With r2SCAN molecular dynamics, we obtain for the recoil ejection of SiF from the surface of HF/Si(100) at a coverage of 3.4 HF per nm² (starting from the clean p(2×2) buckled-dimer surface) (kick along the outward normal to the group SiF as a whole, which has 3 Si-Si bonds to the surface and whose Si lies 1.51 Å below the highest atom, 1.18 nm² cell at 0 K, one trajectory after a recoil of 8.667 eV) a largest force drawing SiF back toward the surface of 4.67 eV/Å, a height gain of the SiF at peak restoring force of 0.990 Å, a polar emission angle of SiF on clearing the surface of 46 deg, a translational kinetic energy of SiF parallel to the surface at the moment of escape of 0.57 eV, a rovibrational kinetic energy of SiF as it clears the surface of 0.07 eV and a kinetic energy of the substrate when the SiF group clears the surface of 0.75 eV.